DFT results

aqueous [Hf(C₃H₄O₃)(OH)₄]²⁻ ion, distorted octahedral, singlet, ligand bound by 1 alcohol O and 1 carboxyl O; ligand, in any protonation state: L-lactate / ωB97M-V/SMD//B3LYP-D4 with no outer waters / IAO-derived charge on the hafnium atom 1.63 e / intrinsic atomic orbital charge on the L-lactate ligand -1.32 e / IAO charge per coordinated OH group (avg.) -0.58 e / intrinsic atomic orbital (IAO) charge of the most positive hydrogen 0.380 e
aqueous [Hf(C3H4O3)(H2O)6]²⁺, dodecahedral, singlet, ligand bound by 1 alcohol O and 1 carboxyl O; ligand, in any protonation state: L-lactate / ωB97M-V/SMD//B3LYP-D4 with no outer waters / IAO-derived charge on the hafnium atom 1.78 e / intrinsic atomic orbital charge on the L-lactate ligand -1.07 e / IAO group charge averaged over the water ligands 0.22 e / intrinsic atomic orbital (IAO) charge of the most positive hydrogen 0.449 e
[Hf(C₆H₅O₃)(OH)(H₂O)₄]²⁺ in aqueous solution, pentagonal bipyramidal, singlet, ligand bound by 1 carbonyl O and 1 phenolic O; ligand, in any protonation state: maltolate / ωB97M-V/SMD//B3LYP-D4 with no outer waters / IAO-derived charge on the hafnium atom 1.75 e / intrinsic atomic orbital charge on the maltolate ligand -0.28 e / IAO group charge averaged over the water ligands 0.22 e / IAO charge on the hydroxide ligand -0.35 e / intrinsic atomic orbital (IAO) charge of the most positive hydrogen 0.450 e